{"formula": "bilayer of H-MoSTe (Te-Mo-S from the bottom) on MoSe2 sliding from AbA BcB to AbA CaC stacking", "case": "stacking sequence read from the bottom up, capital letters denote anions, lattice-matched by strain", "xc": "rev-vdW-DF2", "remark": "not checked against measurements; sensitive to the choice of valence shells", "interlayer E_b (AbA CaC) [meV/Å²]": 23.26, "sliding energy barrier from AbA CaC stacking [meV per unit cell]": 20.70, "sliding energy barrier per unit area from AbA CaC stacking [meV/Å²]": 2.172, "E_b for sliding out of AbA BcB stacking [meV per unit cell]": 12.39, "maximum interlayer shear stress τ_max (from AbA CaC stacking) [MPa]": 542}
{"formula": "α-quartz SiO2(10-10) with 7.6 vicinal silanols per nm²", "case": "ordered monolayer of the silanetriol C6H8O3Si (O-H* + R-Si(OH)3 → O-Si(OH)2R* + H2O, R = phenyl), 2-molecule cell, 3.82 molecules/nm²", "xc": "rev-vdW-DF2", "remark": "not checked against measurements; the silanes aren't cross-linked", "ΔE_rxn per molecule (vs uncoated surface + gas, negative if favourable) [eV]": -0.67, "reaction energy per unit area relative to the uncoated surface and gas-phase molecules (negative = favorable) [eV/nm²]": -2.6}
{"formula": "zinc-blende SiGe", "sg": "F-43m", "case": "P on Ge's site next to a vacancy of Ge, an ordered alloy, net spin 1 μB at charge 0 and 0 μB at charge -1", "xc": "HISS", "remark": "the same atoms are lower as another defect; it has rearranged away from the named sites; a lower electronic state was found; one vibration describes it poorly; such values missed their lab check", "S (q = 0, from the q = -1 geometry)": 33, "effective vibrational energy ħΩ of the charge 0 state along the 0/-1 configuration coordinate [meV]": 13, "S (q = -1, from the q = 0 geometry)": 22, "effective vibrational energy ħΩ of the charge -1 state along the 0/-1 configuration coordinate [meV]": 12, "PL FWHM (0 K, electron capture, initial charge 0) [eV]": 0.07}
{"formula": "elementary step SiH2I2* → SiH2I* + I* on TaSi2(10-12) (Si termination) with CH3O pre-adsorbed at 7.9 per nm²", "case": "A = 1.53 nm²", "xc": "rev-vdW-DF2", "remark": "this method missed its lab check on clean surfaces' barriers; the surface itself rearranges; the layer rearranges into a lower form than its reference; an adsorbed state may be short-lived; it may split as it lands; the layer has a lower arrangement that the search missed; counts from the reactant's rearranged layer; the top may be too high, as its layer is in a higher form than the reactant's; the search may have missed a lower arrangement of the layer; may include a further rebuilding of the surface; the barrier may be far too high, as the top wasn't joined to the reactant; no saddle, as the path falls straight to the products; further bonds break past the saddle", "activation energy along the proposed path, from the adsorbed reactant [eV]": 1.24}
{"formula": "C-doped GaAlAs2 (P-4m2, 1.4×10²¹ cm⁻³, 12.5% of Al sites substituted)", "case": "ordered alloy, periodically repeated neutral dopants, lattice constants fixed at the undoped r2SCAN values, no SOC", "xc": "LAK on r²SCAN geometries", "remark": "not checked against measurements", "energy of the zone-centre electron valley measured from the conduction-band edge, without doping [eV]": 0.142, "E_c(0.94 of Γ→M) − E_CBM in the undoped host [eV]": 0.247, "doping-induced change in the energy of the electron valley at 0.94 along the Γ→M line above the conduction band edge [eV]": 0.056}
{"formula": "5-coordinate surface site on α-AlF3(01-12)", "case": "ligand transfer F* + SiHCl(CH3)2 → H* + SiFCl(CH3)2, which hands H to a top Al atom (originally bonded to 5 F), cell area 1.92 nm²", "xc": "r²SCAN+rVV10", "remark": "not checked against measurements; includes a rearrangement after desorption", "ΔE_des of the gaseous product [eV]": 0.00}
{"formula": "2H-AlN", "case": "Ge_Al-Mg_Al complex, charge -1, spin 1/2, about C1 symmetry, nucleus: Mg with 4 N at 2.02 to 2.06 Å, part of the defect, 3.24 Å from the atom with the most spin", "xc": "r²SCAN on HSE06 geometries", "remark": "this charge is never the stable one", "²⁵Mg nuclear quadrupole coupling constant [MHz]": 2.87, "Voronoi spin population of the atom [electrons]": 0.001}
{"formula": "a Si vacancy near the interface of SiO2 on relaxed Si0.5Ge0.5(001)", "case": "0.8 Å into the Si0.5Ge0.5 from interface 2, at a site bonded to 1 Ge + 2 O + 1 Si", "xc": "HSE06 hybrid DFT", "remark": "one site in one model; the defect moves or rebonds away from this site; this method missed its lab check", "thermodynamic charge transition level ε(0/-1) referenced to the Si0.5Ge0.5 valence band maximum [eV]": 0.28, "distance below the Si0.5Ge0.5 CBM of the Fermi level at which charge states 0 and -1 have equal formation energy [eV]": 0.64, "thermodynamic transition level ε(0/-1) relative to the valence band maximum of amorphous SiO2 [eV]": 4.54, "separation between the amorphous SiO2 conduction-band edge and the 0/-1 trap level, E_C − E_t [eV]": 2.93, "thermodynamic charge transition level ε(-1/-2) referenced to the Si0.5Ge0.5 valence band maximum [eV]": 0.63, "distance below the Si0.5Ge0.5 CBM of the Fermi level at which charge states -1 and -2 have equal formation energy [eV]": 0.30}
{"formula": "CoSi2", "sg": "Fm-3m", "case": "point defect Ga_i", "xc": "PBEsol on r²SCAN geometries", "remark": "not checked against measurements; a lower, disordered structure isn't counted; it pushes an atom of Co off its site", "solution energy of Ga relative to bulk Ga [eV]": 1.58}
{"formula": "rutile GeO2", "sg": "P42/mnm", "case": "Cu on Ge's site, charge -2, spin 1/2, about C2h symmetry, nucleus: O with 2 Ge at 1.80 to 1.81 Å and 1 Cu at 2.00 Å, 2.0 Å from the atom with the most spin, mean of 2 alike", "xc": "PBEsol on HSE06 geometries", "remark": "the sign means little, as η is near 1", "¹⁷O C_Q [MHz]": -6.57}
{"formula": "monoclinic HfO2", "sg": "P21/c", "case": "Si on Hf's site next to a vacancy of O, on the O site with 3 Hf neighbours at a mean 2.08 Å, net spin 1 μB at charge +1 and 0 μB at charge 0, in a metastable form at charge +1", "xc": "HSE06 hybrid DFT", "remark": "one charge is never the lowest (negative U); the host also self-traps holes; such values missed their lab check", "emission FWHM at 0 K for hole capture in charge state 0 [eV]": 0.56}
{"formula": "ligand redistribution ZrHCl3(g) + BH3(g) → ZrH2Cl2(g) + BH2Cl(g)", "xc": "PW6B95-D3(BJ)//ωB97X-D3(BJ)", "remark": "not checked against measurements", "ΔH of reaction at 298 K [kJ mol⁻¹]": 111.7}
{"formula": "amorphous In-Ga-Zn oxide (In:Ga:Zn = 5:1:6)", "case": "O atom (bonded to 2 In and 2 Zn; 2.94 Å from the defect) at an O vacancy holding one H (charge +1; as H on metal; the missing O was bonded to 2 In and 2 Zn; nearest metals In at 1.8 Å, In at 2.1 Å, Zn at 2.4 Å, Zn at 2.7 Å and Zn at 2.9 Å)", "xc": "LAK on r²SCAN geometries", "remark": "such values missed their lab check; a learned potential made the glass; includes a lasting rearrangement of the glass", "¹⁷O quadrupole coupling C_Q (eQV_zz/h) [MHz]": -1.76}
{"formula": "protolytic elimination of HF from AlF2I + HI to form AlFI2 in the gas phase", "xc": "ωB97M-V//ωB97X-D3(BJ)", "ΔH of reaction at 298 K [kJ mol⁻¹]": 38.1, "Gibbs free energy of reaction at 100 °C and 1 bar [kJ mol⁻¹]": 39.7, "Gibbs free energy of reaction at 200 °C and 1 bar [kJ mol⁻¹]": 40.4, "Gibbs free energy of reaction at 300 °C and 1 bar [kJ mol⁻¹]": 41.0, "Gibbs free energy of reaction at 400 °C and 1 bar [kJ mol⁻¹]": 41.7}
{"formula": "clean InAs(110)", "case": "etch step (*As)2(*AsH)InF → the surface without it + InF(g) (InF leaving; once the site has reacted with 1 HF), cell area 1.57 nm²", "xc": "r²SCAN+rVV10", "remark": "it's only for a move to another site; the saddle may be that of another motion", "length of the shortest of 3 scissile In-As bonds in the transition-state geometry [Å]": 2.89, "In–As separation at the saddle point (longest of 3 bonds broken in the reaction) [Å]": 4.51, "lower bound on the barrier's imaginary frequency along the reaction coordinate at the transition state [cm⁻¹]": 50}
{"formula": "hydroxylated α-Al2O3(0001) slab carrying 15.3 bridging OH groups per square nanometre", "case": "reaction O-AlMe(OiPr)* + N2O → O-Al(OMe)(OiPr)* + N2 (oxidant's insertion; following O-H* + AlMe2(OiPr) → O-AlMe(OiPr)* + CH4; the grafted Al is bonded to one O and one OH of the surface), simulation cell of area 1.37 nm²", "xc": "rev-vdW-DF2//r²SCAN+rVV10", "remark": "not checked against measurements", "energy of adsorption of the unreacted species (exothermic taken as negative) [eV]": -0.34, "energy of reaction ΔE_r (reactants and products both separated) [eV]": -3.05, "net energy change for adsorption plus surface reaction, starting from separated reactants and excluding product desorption [eV]": -3.23, "volatile by-product desorption energy [eV]": 0.19}
{"formula": "Mo(NH2)Cl4···NH3 precursor complex on the gas-phase protolysis pathway to Mo(NH2)2Cl3 + HCl", "case": "total electron spin 1/2", "xc": "ωB97X-D3(BJ)", "H–Cl distance (bond formed in the reaction) [Å]": 2.66, "Mayer bond order of the H–Cl bond formed in the reaction": 0.00}
{"formula": "alpha-BeO", "case": "point defect P_Be, +1 charge state, excluding phonon scattering by free carriers, isotropic average", "xc": "r²SCAN + T-matrix and Boltzmann transport", "remark": "this method missed its lab check on dopants that give free carriers; the defect's scattering is probably a little low", "critical defect concentration for a 10% drop in κ_L at 300 K [per cm³]": 4e+18, "critical defect concentration for a 50% drop in κ_L at 300 K [per cm³]": 4.3e+19}
{"formula": "a shorted capacitor of polar (Pca21) Hf0.5Zr0.5O2 (001) between Si-ended CoSi2(001) electrodes", "case": "8 cation planes thick, ordered alloy, fluorite-type CoSi2 strained to fit the film, abrupt single-domain model, polarization counted from cubic fluorite, with 1/2 O removed and 1/2 F added for each outermost cation at its top interface, at the bottom electrode", "xc": "PBEsol on r²SCAN+rVV10 geometries", "remark": "the same calculation in r2SCAN+rVV10 missed its lab check; the electrode is strained by up to 5.1%; includes any change in the interface's bonding", "electron barrier change ΔΦ_n upon polarization switching (away from the electrode minus toward it) [eV]": 0.07}
{"formula": "β-Si3N4(0001) surface with 6.0 NH2 groups and 6.0 NH groups per nm²", "case": "etch step (*N)2(*NH)Hf(NH2) + HF(g) + H2O(g) → (*N)2(*NH)HfF + H2O(g) + NH3(g) (HF replacing NH2, with H2O as the proton's relay; Hf in place of the reacting Si atom; the site also has a dative bond to *NH), in-plane cell area of 1.50 nm²", "xc": "RPBE//r²SCAN+rVV10", "remark": "not checked against measurements; a proton is already shared or passed in the adsorbed state", "combined adsorption energy E_ads of both molecules in the pre-reaction complex (negative if favourable) [eV]": -0.93}
{"formula": "amorphous InZnO_x (In/Zn = 2/1)", "case": "O atom (bonded to 3 In and 1 Zn; 3.87 Å from the defect) at interstitial H (charge -1; as a hydroxyl; nearest metals In at 2.4 Å, In at 2.7 Å, In at 2.7 Å, In at 2.8 Å and Zn at 2.8 Å)", "xc": "r2SCAN meta-GGA", "remark": "such values missed their lab check; a learned potential made the glass; the structure isn't a minimum in HSE06; it may ionize in a larger cell; metals trap two of the electrons, and in HSE06 such forms are almost never as stable as charge +1; the sign means little, as η is near 1", "¹⁷O quadrupole coupling C_Q (eQV_zz/h) [MHz]": -0.81, "quadrupolar asymmetry": 0.97}
{"formula": "a-InGaZnO4 surface at a coverage of 6.9 OH/nm²", "case": "band of the umbrella of CH3 bonded to C (mixed with the wag of CH2 bonded to C and O; 3 modes per cell) at the reacting site after the step O-H* + Si(OEt)4 → O-Si(OEt)3* + EtOH, simulation cell of 1.2 nm²", "xc": "r²SCAN+rVV10", "remark": "not checked against measurements; one small patch, and a learned potential made the glass; the product may have lower forms", "IR band intensity per simulation cell (electric field along the surface normal) [km/mol]": 1.4}
{"formula": "bcc W Σ3 (112)[1-10] symmetric tilt grain boundary containing S solute", "case": "0.74 nm² per solute atom", "xc": "r2SCAN meta-GGA", "remark": "only its sign was checked against measurements", "ΔW_sep per solute atom (Rice-Wang), as-cleaved solute site, negative for embrittlement [eV]": -3.77, "change in work of separation per unit area (solute left in its as-cleaved position) [J/m^2]": -0.82}
{"formula": "fivefold site of GaF3(01-12)", "case": "reaction Ga* + 3 F* + 2 PEt3(g) → Ga vacancy + GaF3(PEt3)2(g) at a top Ga atom (originally bonded to 5 F), cell area 2.01 nm²", "xc": "RPBE//r²SCAN+rVV10", "remark": "not checked against measurements", "overall reaction energy per removed atom [eV]": 0.60}